Simulation summary

compound & symmetry & system & theory & remark & result & measured \\
\hline
NiSi2 & Fm-3m & (110) surface, 11.5 Å film & DFT-PBE & - & electron work function 4.61 eV & NiSi2 (Fm-3m): work function = 5.03 eV \\
Co3Ni3Sb2 & P4mm & - & WC & doubtful: the average over energy may be far from the value at the Fermi level itself, and can even change the other way & spin polarisation in the vicinity of the Fermi level -12.08 % & - \\
Al₄Ga₂As₃I₃ & Cm, monoclinic & - & DFT (LDA) & - & DOS within ~0.4 eV of EF 0.249 states/eV per atom & - \\
Ti3Nb2CN4 & Cm & Ta substituting for Nb (next to 2 C and 4 N), 25% Ta & r²SCAN+SOC & - & DOS within ~0.4 eV of EF 0.385 states/eV per atom & - \\
ordered GeS₀.₅Se₀.₅ & Pmc2₁, orthorhombic & 2D slab, 3 layers & r²SCAN+rVV10 & doubtful & CBM depth below vacuum 3.48 eV & - \\
PtPdNi₂Si₂(112̄0) & P3m1, trigonal & 3.9 Å film & DFT (LDA) & - & DOS within ~0.2 eV of EF 0.679 states/eV per atom & - \\
Sn & Fm-3m & (111) surface, 11.2 Å film & DFT-PBE & - & mean nearest-neighbour distance 3.332 Å; extent of the slab's atomic coordinates along the surface normal 8.288 Å; smallest interatomic separation 3.332 Å & - \\
YbSi & Cmcm, orthorhombic & Oᵢ⁰ center, 32-atom cell & DFT-r2SCAN & - & largest atomic shift in the host crystal 0.289 Å & - \\
paraelectric CsH₂PO₄ & - & - & MACE-MPA-0+D3(BJ) (machine-learned potential) & - & E_form -2.06 eV/atom & formation enthalpy = -374 kcal/mol (298 K) \\
RuCoPdNiSi8 & Cm & - & DFT-PBEsol & - & atomic volume 14.0 Å3/atom & - \\
ordered Ge₀.₂₅Si₀.₇₅(112̄0) & P3m1, trigonal & 3.8 Å film, hydrogen-capped & DFT (LDA) & - & theoretical energy gap 2.80 eV & - \\
GaB₆As & C2, monoclinic & Asᵢ⁰ center, 32-atom cell & DFT-r2SCAN & - & largest atomic shift in the host crystal 1.948 Å & - \\
Sc3AlInN5 & Cmcm & - & DFT-PBEsol & - & conduction-band effective mass 0.27 m0 & - \\
SnSi₂CGe₂ & Imm2, orthorhombic & - & PET-OMAD-S (machine-learned potential) & - & atomic volume 19.0 Å3/atom & - \\
GdYSb2 & R-3m & - & DFT-PBE & - & lowest optical phonon frequency at Γ (imaginary shown as negative) 99.41 1/cm & - \\
Ti3Cr2N5 & C2/m & - & PET-OMat-S (machine-learned potential) & - & B0 238 GPa & - \\